{"formula": "K3Cr2P3S12", "sg": "P21/c", "xc": "revPBE", "remark": "it relaxed far from the starting structure", "local spin moment on Cr [μ_B]": 2.67}
{"formula": "CrOCl", "sg": "Pmmn", "xc": "optB88-vdW", "local spin moment on Cr [μ_B]": 2.36}
{"formula": "1T-CrTe2", "xc": "r²SCAN+rVV10", "local spin moment on Cr [μ_B]": 2.96}
{"formula": "Cr23C6", "sg": "Fm-3m", "xc": "r²SCAN+D4", "local spin moment on Cr [μ_B]": 2.21}